DFT results

| Crystal | System | Theory | Remark | Result |
|---|---|---|---|---|
| Ru(EtCp)2 adsorbed on chlorinated rutile TiO2(110), with 2.6 terminal Cl and 2.6 bridging Cl per nm² | molecular adsorption, coverage 0.87 nm⁻² | RPBE-D3//r2SCAN+rVV10 | not checked against measurements; its spin isn't that in which it was relaxed; the gap nearly closes, so it's sensitive to the cell and method; depends on the slab's thickness | adsorption energy E_ads (negative = exothermic) -1.14 eV |
| surface-bound Mo(C6H6)2 on silicon-terminated Mo5Si3(110) | - | rev-vdW-DF2 | this method missed its lab check | E_ads (negative if bound) -1.07 eV; E_form (ref. Mo(s), CH4(g), H2(g)) 13.13 eV |
| SiH4 adsorbed on the (211) surface of iridium precovered with 1.6 hfac per nm² | 1.82 nm² cell, hfac: hexafluoroacetylacetonate | r2SCAN+rVV10//rev-vdW-DF2 | the same calculation in rev-vdW-DF2 missed its lab check on clean surfaces; it may split as it lands | E_ads (negative if bound) -0.26 eV |
| C2H4 adsorbed on W(110), with half a layer of O in threefold hollows (2×1) | coverage 0.88 per nm², intact | rev-vdW-DF2 | not checked against measurements | adsorption energy E_ads (negative = exothermic) -1.24 eV |
| adsorbed Al(CH3)Cl2 on Al/Ru-terminated RuAl(110) | - | r2SCAN+rVV10//rev-vdW-DF2 | the same calculation in rev-vdW-DF2 missed its lab check; the slab's lower magnetic state isn't used | E_ads (negative if bound) -2.42 eV; energy of formation from Al(s), CH4(g), HCl(g) and H2(g) -3.97 eV |
| surface-bound CH4 on aluminum-terminated NiAl(100) | - | r2SCAN+rVV10//rev-vdW-DF2 | the same calculation in rev-vdW-DF2 missed its lab check | E_ads (negative if bound) -0.11 eV |
| Al(CH3CH(CH2)CH3)3 adsorbed on Al-terminated θ-CuAl2(001) precovered with 2.7 (Cp) per nm² | 1.83 nm² cell | optB88-vdW//rev-vdW-DF2 | the same calculation in rev-vdW-DF2 missed its lab check on clean surfaces | E_ads (negative if bound) -1.52 eV |
| MoO2 adsorbed on O-precovered (8.9 nm⁻²) Si-terminated Mo3Si(110) | in-plane cell area 1.35 nm² | rev-vdW-DF2 | this method missed its lab check on clean surfaces; the surface itself rearranges; the layer rearranges into a lower form than its reference; the layer has a lower arrangement that the search missed | E_ads (negative if bound) -5.87 eV; ΔΔE_ads vs. clean surface (positive = weaker binding) -0.04 eV |
| SiH2Cl2 on Si-terminated tetragonal WSi2(112) with 6.4 preadsorbed Br atoms per nm² | in-plane cell area 1.24 nm² | RPBE//rev-vdW-DF2 | the same calculation in rev-vdW-DF2 missed its lab check on clean surfaces; the surface itself rearranges; an adsorbed state may be short-lived; the layer has a lower arrangement that the search missed | E_ads (negative if bound) 0.26 eV; ΔΔE_ads vs. clean surface (positive = weaker binding) 0.08 eV |
| GaMe3 adsorbed on hydroxylated MgO(111), with 13.1 bridging OH per nm² | molecular adsorption, coverage 1.09 nm⁻² | RPBE-D3//r2SCAN+rVV10 | not checked against measurements | adsorption energy E_ads (negative = exothermic) -1.11 eV |
| MoOCl4 adsorbate on a bare m-HfO2(-111) slab | molecular adsorption, coverage 0.76 nm⁻² | RPBE-D3//r2SCAN+rVV10 | not checked against measurements | adsorption energy E_ads (negative = exothermic) -2.65 eV |
| H2 on bare tetragonal rutile SnO2(110) | molecular adsorption, coverage 0.78 nm⁻² | ωB97M-V//r2SCAN+rVV10 | depends on the slab's thickness; at best metastable, as a reacted form is lower in r2SCAN+rVV10 | adsorption energy E_ads (negative = exothermic) -0.26 eV |